Simulation summary

initially bare Cu(111), then modified (added H: 1.5 per nm²), recoil ejection of CuH from the surface, kick along the outward normal to the group CuH as a whole with ligands that it shared with its neighbours, which has 9 Cu-Cu and 2 H-Cu bonds to the surface and whose Cu lies 0.96 Å below the highest atom, 0.66 nm² cell at 0 K, one trajectory after a recoil of 4.856 eV
functional: r²SCAN molecular dynamics
restoring force on CuH at 13.99 fs: 1.20 eV/Å
restoring force on CuH at 29.39 fs: 1.05 eV/Å
restoring force on CuH at 44.79 fs: 1.95 eV/Å
restoring force on CuH at 62.39 fs: 1.45 eV/Å
restoring force on CuH at 82.19 fs: 1.47 eV/Å
restoring force on CuH at 110.79 fs: 0.79 eV/Å